Computed values

* Hf₂CsBr₉ (P2/c, #13): r²SCAN+rVV10 convex hull distance ΔE_hull 0.0 meV/atom, E_coh per atom 3.99 eV per atom, ρ 5.06 g/cm3, ΔHf (incl. SOC) -1.700 eV per atom
* TaRbTe₃ (P6₃/mmc, #194): r²SCAN+rVV10 spectral position of the reflectivity minimum 480 nm, R at the reflectance dip 19 %
* PmRbF₄ (Pnma, #62): DFT-r2SCAN shortest Pm–F bond length 2.28 Å, shortest Rb–F bond length 2.71 Å
* NpLaNa₂O₆ (P2₁/c, #14): DFT-HSE06 calculated Eg 3.14 eV